Calculated properties

Task: estimate the HSE06 result for the (11-20) AgAuAl2O4 surface (space group P-6m2) (4.3 Å slab).
Answer: ionization potential 5.04 eV

Task: estimate the r2SCAN result for NiPtO4 (space group P2/m).
Answer: theoretical energy gap 0.53 eV

Q: What does r2SCAN give for the (1 0 0) Sr2CuO2ClI surface (space group I4mm) (4.0 Å slab)?
A: The avg. NN distance rNN is 2.361 Å, the film thickness (nucleus to nucleus) is 5.929 Å and the smallest interatomic separation is 1.943 Å.

Q: What does PBEsol give for a neutral vacant Al site (Va_Al) in CaAu2GaAl (space group P4/nmm) (supercell of 30 atoms)?
A: The D(E) averaged from about 0.4 eV below to about 0.4 eV above EF is 0.438 states/eV per atom.

Q: What does optPBE-vdW give for ordered NiTe0.5Se1.5 (space group R-3m)?
A: The formation energy per atom is -0.22 eV/atom.

Task: estimate the PBEsol result for the (11-20) surface of PtAgBi6 (space group R-3) (7.0 Å film).
Answer: D(E) averaged from about 0.2 eV below to about 0.2 eV above EF 0.400 states/eV per atom

Q: What does HSE06 give for a neutral vacant Ga site (Va_Ga) (site 1 of 2) in In3Ga2Al2As7 (space group P1) (pure-element reservoirs, 28-atom supercell) (remark: doubtful: it includes the strain energy of another functional's geometry)?
A: The E_form is 4.45 eV.

Q: What does r2SCAN give for the (110) surface of Ti2W (space group I4/mmm) (13.5 Å film)?
A: The D(E) averaged from about 0.2 eV below to about 0.2 eV above EF is 1.464 states/eV per atom.

Task: estimate the r2SCAN+rVV10 result for the (1 1 0) V4CrIr5 surface (space group P4/mmm) (7.6 Å slab).
Answer: D(E) averaged from about 0.2 eV below to about 0.2 eV above EF 1.147 states/eV per atom

Task: estimate the BEEF-vdW result for a substitutional Fe impurity at the Ga site (Fe_Ga) (site 4 of 4) in InGa4Al3As8 (space group Pm) (1 of 16 replaced).
Answer: M_tot per cell 5 μB and highest spin moment of any atom 3.388 μB

Task: estimate the mBEEF result for MgLaSi2 (space group I41/amd) (remark: doubtful: it includes the strain energy of another functional's geometry).
Answer: formation energy per atom -0.57 eV/atom

Task: estimate the HISS result for a substitutional Au impurity at the Pt site (Au_Pt) in HfRhPtZn (space group I-4m2) (1 of 8 replaced).
Answer: D(E) averaged from about 0.4 eV below to about 0.4 eV above EF 0.242 states/eV per atom